## CsAuSe in Cmcm, +2.25% biaxial strain in the (001) plane
MACE-MPA-0 (machine-learned potential) results
elastic strain energy: 2.083 meV atom⁻¹
average of the two in-plane principal stresses (tension taken as positive): 0.355 GPa

## MnFeBr4, sheet, +4% uniaxial strain in its plane, at right angles to a shortest lattice vector, other dimensions held
r²SCAN results
remark: doubtful: it includes the strain energy of another functional's geometry
elastic strain energy: -27.85 meV atom⁻¹